DFT results

Crystal, Space group, System, Method, Remark, Result
Na4Se2S, "P4_2/mcm, no. 132", -, r2SCAN, -, net magnetization 0.00 μB per atom
(100) Pd3Bi surface, "Pmma, no. 51", sites: 1, "RPA, on RPBE's structures", -, RPA adsorption energy of O 1.57 eV; ΔE_ads of OH at the RPA level 0.58 eV; adsorption energy difference (O minus OH) in the random phase approximation 0.99 eV
Ba2BeSiO2N2, Pmna, -, r2SCAN+rVV10, -, G 39 GPa; modulus of elasticity 104 GPa
Al2Si2O7, "P4_32_12, no. 96", -, r2SCAN, -, mean atomic volume 9.3 Å³/atom
orthorhombic CuGeO3, Pmma, -, "r2SCAN+U, with faces that a learned potential relaxed and DFT didn't", -, "nanoparticle formation energy ΔE_f at a size of 5 nm, using slab models relaxed only with a machine-learned interatomic potential -1.382 eV/atom"
BaLaHOF2, "P4/nmm, no. 129", -, G0W0 from r2SCAN, -, offset of the lowest direct bandgap above the fundamental bandgap in one-shot GW before excitonic corrections 0.54 eV
CrSi2P4, "R3m, no. 160", -, r2SCAN, -, density ρ 2.93 g/cc; E_hull (compound itself excluded from the hull) 48 meV atom⁻¹; cohesive energy per atom 4.01 eV/atom
CdSiTe3, "P4_2/mnm, no. 136", Te vacancy (VTe), the study of a defect in DD-RSH-CAM (with r2SCAN+rVV10's lattice and size correction), -, "E_C − E_D (DD-RSH-CAM) 2.03 eV; defect acceptor level above the VBM (DD-RSH-CAM) 1.93 eV; DD-RSH-CAM depth of the deepest anion vacancy defect level, measured from the nearer of the VBM and CBM 0.25 eV"
Rb2VSe3, "Fmmm, no. 69", -, r2SCAN+rVV10, -, largest local moment 0.51 μ_B; spontaneous magnetization 0.00 T; ferromagnetic stabilization energy relative to the lowest competing magnetic order -115 meV per magnetic atom
AgTa3V2O13, "C2, no. 5", -, r2SCAN+rVV10, -, mean atomic volume 12.2 Å³/atom
Y2PdSn6, Cmmm, (151) surface, r2SCAN, -, specific surface energy 0.84 J/m^2
Ba15AgW7ReO40, Cm, -, HSE06, -, enthalpy of formation -2.60 eV/atom
(-111) Ag23PbCdO4(PO4)7 surface, "P1, no. 1", -, r2SCAN, may be polar, specific surface energy 0.49 J/m^2
Th5N4H8, P-1, -, HSE06, -, calculated E_g 2.26 eV
CsGaTiGeO6, "C2, no. 5", -, r2SCAN, -, bulk modulus 13 GPa
BaIr2P4, I4/mmm, -, the RPA on the rivals' mixture (on r2SCAN's orbitals), -, RPA energy relative to competing phases 200 meV atom⁻¹